Calculated properties

We ran r2SCAN meta-GGA on the (0001) surface of Ti3Os2C2 (space group R-3m) and found that its surface energy γ is 2.44 J m⁻².
When a (411)-oriented Al3As2Sb surface (space group Imm2) is calculated with r2SCAN+rVV10, the surface energy γ is 1.09 J m⁻².
We ran r2SCAN+U on a (100)-oriented NiO3Te surface (space group Pnma) and found that its surface energy γ is 0.58 J m⁻².
When a (021)-oriented As3Be4Ga3Ge2Te4 surface (space group P222_1) is calculated with r2SCAN+rVV10, the surface energy γ is 0.79 J m⁻².
We ran r2SCAN meta-GGA on a (130)-oriented NSiZr3 surface (space group Cmcm) and found that its surface energy γ is 1.72 J m⁻².
When a (11-1)-oriented CO5Y2 surface (space group C2/c) is calculated with r2SCAN meta-GGA, the surface energy γ is 1.16 J m⁻².
We ran r2SCAN meta-GGA on a (114)-oriented GdO8TlW2 surface (space group I-4) (remark: perhaps lowered by a distortion) and found that its surface energy γ is 0.36 J m⁻².
When the (51-2) surface of Be3Al2C3 (space group Cm) is calculated with r2SCAN meta-GGA, the surface energy γ is 1.85 J m⁻².
We ran r2SCAN+rVV10 on a (100)-oriented K4Se3Zn surface (space group P2_1/m) and found that its surface energy γ is 0.30 J m⁻².
When a (20-1)-oriented Al4Nb10Zn surface (space group P2/m) is calculated with r2SCAN meta-GGA, the surface energy γ is 2.38 J m⁻².
When a (010)-oriented AuO48Ta16Zn7 surface (space group C2/m) is calculated with r2SCAN meta-GGA, the surface energy γ is 1.09 J m⁻².
We ran r2SCAN meta-GGA on the (11-20) surface of Pb4CuV3O12 (space group P-3) (remark: perhaps lowered by a distortion) and found that its surface energy γ is 0.31 J m⁻².
We ran r2SCAN meta-GGA on a (001)-oriented AuTa3 surface (space group P4/nmm) and found that its surface energy γ is 1.67 J m⁻².
When a (010)-oriented Bi9Pb8Te9 surface (space group Amm2) is calculated with r2SCAN+rVV10, the surface energy γ is 0.26 J m⁻².
We ran r2SCAN meta-GGA on a (0001)-oriented NiPt2 surface (space group R-3m) and found that its surface energy γ is 1.10 J m⁻².
We ran DFT (PBEsol) on the (310) surface of ScTi2Ru4Bi (space group I4/mmm) and found that its surface energy γ is 2.09 J m⁻².
When the (001) surface of SO2F2 (space group Fmm2) is calculated with r2SCAN+rVV10, the surface energy γ is 0.20 J m⁻².
We ran r2SCAN+rVV10 on a (10-10)-oriented SZr2 surface (space group P6_3/mmc) and found that its surface energy γ is 1.90 J m⁻².
We ran r2SCAN+rVV10 on a (010)-oriented Al5LiSb4Te2 surface (space group Cm) and found that its surface energy γ is 0.66 J m⁻².
When the (121) surface of Y3Ni2RhSb3 (space group Pnma) (no spin) is calculated with r2SCAN meta-GGA, the surface energy γ is 1.16 J m⁻².
When the (100) surface of LiBaN (space group P42/mmc) is calculated with r2SCAN meta-GGA, the surface energy γ is 0.57 J m⁻².
We ran r2SCAN+rVV10 on the (112) surface of RhPdAuIn2 (space group P2/m) and found that its surface energy γ is 1.25 J m⁻².
We ran r2SCAN+rVV10 on a (0001)-oriented In3SbSe3 surface (space group P3m1) and found that its surface energy γ is 0.13 J m⁻².
We ran r2SCAN meta-GGA on a (010)-oriented Cr3Nb9S16 surface (space group P2_1) and found that its surface energy γ is 0.96 J m⁻².